Computed values

1. GeH3F2NOS (space group P-1, no. 2), at 0.5 GPa: HSE06+D3 calculated band gap 6.99 eV
2. Sc2Hg3Sb4 (space group P-43m), +3.6% uniaxial strain along [110]: hybrid DFT (HSE06) calculated band gap 0.86 eV